First-principles data

Crystal, Space group, System, Functional, Remark, Result
aluminium nitride, -, "aluminum vacancy next to a sulfur dopant on a nitrogen site, charge 0, spin 1, about Cs symmetry, nucleus: N with 4 Al at 1.89 to 1.90 Å, 2.9 Å from the atom with the most spin, mean of 2 alike, the higher in isotropic coupling's size of 2 such", HSE06, -, isotropic part of the nitrogen-14 hyperfine tensor 2.07 MHz; axial part b of the ¹⁴N hyperfine interaction (A∥ = a_iso + 2b) 1.12 MHz; CQ(¹⁴N) 0.11 MHz; η 0.73; spin-up minus spin-down electron count in the atom's Voronoi cell 0.037 electrons; integrated s spin density inside the atomic PAW sphere 0.002 electrons
BN, F-43m, "C on B's site next to O on N's site, charge -1, spin 1/2, about Cs symmetry, nucleus: N with 3 B at 1.48 to 1.49 Å, 2.32 Å from the atom with the most spin", r2SCAN on HSE06 geometries, in a test radical the isotropic part was over 25% off the all-electron value, isotropic part of the nitrogen-14 hyperfine tensor 32.7 MHz; axial part b of the ¹⁴N hyperfine interaction (A∥ = a_iso + 2b) 4.51 MHz
gallium mononitride, -, "magnesium dopant on a gallium site next to an arsenic dopant on a nitrogen site, charge 0, spin 1/2, about C3v symmetry, nucleus: N with 4 Ga at 1.94 to 1.96 Å, 3.32 Å from the atom with the most spin, mean of 3 alike", HSE06, -, isotropic part of the nitrogen-14 hyperfine tensor 6.05 MHz; axial part b of the ¹⁴N hyperfine interaction (A∥ = a_iso + 2b) 2.40 MHz; CQ(¹⁴N) 0.41 MHz; η 0.03; spin-up minus spin-down electron count in the atom's Voronoi cell 0.045 electrons; integrated s spin density inside the atomic PAW sphere 0.003 electrons
hexagonal La2O3, P-3m1, "Ge on La's site next to N on O's site, charge +3, spin 1/2, on the O site with 4 La at a mean 2.39 Å, about C1 symmetry, nucleus: N with 1 O at 1.35 Å, 1 Ge at 1.91 Å and 2 La at 2.71 to 2.86 Å, part of the defect and with the most spin", PBEsol on HSE06 geometries, -, isotropic part of the nitrogen-14 hyperfine tensor 17.4 MHz; axial part b of the ¹⁴N hyperfine interaction (A∥ = a_iso + 2b) 28.9 MHz; spin-up minus spin-down electron count in the atom's Voronoi cell 0.573 electrons
Si2N2O, Cmc21, "B on Si's site next to F on O's site, charge -1, spin 1/2, about C1 symmetry, nucleus: N with 3 Si at 1.70 to 1.80 Å, 1.8 Å from the atom with the most spin", HSE06, this charge is never the stable one, isotropic part of the nitrogen-14 hyperfine tensor 6.17 MHz; axial part b of the ¹⁴N hyperfine interaction (A∥ = a_iso + 2b) 0.73 MHz; CQ(¹⁴N) -2.36 MHz; η 0.15; spin-up minus spin-down electron count in the atom's Voronoi cell 0.015 electrons; integrated s spin density inside the atomic PAW sphere 0.002 electrons
beta-trisilicon tetranitride, P6_3/m, "palladium dopant on a silicon site, charge -1, spin 3/2, about Cs symmetry, nucleus: N with 3 Si at 1.75 Å, 2.94 Å from the atom with the most spin", DD-PBE0 on HSE06 geometries, the ground state is unsure, isotropic part of the nitrogen-14 hyperfine tensor 2.06 MHz; axial part b of the ¹⁴N hyperfine interaction (A∥ = a_iso + 2b) 0.78 MHz; CQ(¹⁴N) -2.16 MHz; spin-up minus spin-down electron count in the atom's Voronoi cell 0.039 electrons
sapphire (aluminum(III) oxide), -, "silicon dopant on an aluminum site next to a nitrogen dopant on an oxygen site, charge +1, spin 1/2, about C1 symmetry, nucleus: N with 1 Si at 1.80 Å and 3 Al at 1.93 to 2.16 Å, part of the defect and with the most spin", HSE06, -, isotropic part of the nitrogen-14 hyperfine tensor 22.7 MHz; axial part b of the ¹⁴N hyperfine interaction (A∥ = a_iso + 2b) 38.8 MHz; CQ(¹⁴N) 5.66 MHz; η 0.40; spin-up minus spin-down electron count in the atom's Voronoi cell 0.817 electrons; integrated s spin density inside the atomic PAW sphere 0.019 electrons
monoclinic zirconium(IV) oxide, P2_1/c, "nitrogen dopant on an oxygen site next to a nitrogen dopant on an oxygen site, charge +1, spin 1/2, on the O site with 3 Zr at a mean 2.09 Å and the O site with 3 Zr at a mean 2.09 Å, about C1 symmetry, nucleus: N with 1 N at 1.35 Å and 3 Zr at 2.21 to 2.22 Å, part of the defect, 1.35 Å from the atom with the most spin", DD-PBE0 on HSE06 geometries, -, isotropic part of the nitrogen-14 hyperfine tensor 2.67 MHz; axial part b of the ¹⁴N hyperfine interaction (A∥ = a_iso + 2b) 13.1 MHz; spin-up minus spin-down electron count in the atom's Voronoi cell 0.252 electrons